Simulation summary

Neutral Co_Zn (site 2 of 4) in monoclinic MgCoZn₁₂ [C2/m, no. 12] (relative to the pure elements, supercell of 28 atoms) was studied in OFR2 (remark: doubtful: it includes the strain energy of another functional's geometry), where its formation energy equals -0.14 eV.